DFT results

Within r²SCAN ΔSCF on r²SCAN+rVV10 geometries, a surface Ir atom (bonded to 9 Ir, and to Cl and W of the adsorbate; 0.1 Å above the adsorbate-free surface's top heavy atom) beside reacted WOCl4 (split into Cl3OW (on Ir) and Cl (on Ir)) on bare Ir(111) (coverage 0.98 per nm²) (remark: its lab check passed, but had no case like this; other products may be lower) is found to have a core-level Ir 4f7/2 binding energy (from the Fermi level, calibrated to one measured line) of 60.52 eV, a core-level Ir 4f7/2 binding-energy shift (relative to the substrate's own line) of -0.29 eV, an initial-state part of the Ir 4f7/2 shift (relative to the substrate's own line) of -0.29 eV and a final-state (screening) part of the Ir 4f7/2 shift (relative to the substrate's own line) of 0.00 eV.